Calculated properties

With r²SCAN+U, we obtain for Al4V2O9 (P-3c1) a bulk modulus of 245 GPa. Calculations on SnGeTe2 (#166) with r²SCAN+rVV10 yield a bulk modulus of 50 GPa. With DFT-r2SCAN, we obtain for Sr4Nb5O15 (#12) a bulk modulus of 196 GPa. Calculations on NaMnIO6 (#149) with r²SCAN+U yield a bulk modulus of 68 GPa.